Computed values

Al monomer on Cu(111)
functional: PBEsol
remark: the same calculation in r2SCAN+rVV10 missed its lab check on metal adatoms
adsorption energy from the free atom (negative if bound): -3.386 eV

Mo monomer on W(110) with a quarter of the first-layer atoms replaced by Pd
functional: r²SCAN+rVV10
remark: this method missed its lab check on metal adatoms; the added element's arrangement is assumed
adsorption energy from the free atom (negative if bound): -5.107 eV

isolated Cu adatom on Ru(0001) covered with 0.25 ML of S
functional: RPBE
remark: the same calculation in r2SCAN+rVV10 missed its lab check on metal adatoms; the added element's arrangement is assumed
adsorption energy from the free atom (negative if bound): -2.481 eV

a single Cu adatom on two layers of pseudomorphic Nb on Mo(110)
functional: r²SCAN+rVV10
remark: this method missed its lab check on metal adatoms; the added element's arrangement is assumed
adsorption energy from the free atom (negative if bound): -3.786 eV

Mo monomer on Ta(110) with a quarter of the first-layer atoms replaced by In
functional: RPBE
remark: the same calculation in r2SCAN+rVV10 missed its lab check on metal adatoms; the added element's arrangement is assumed
adsorption energy from the free atom (negative if bound): -4.163 eV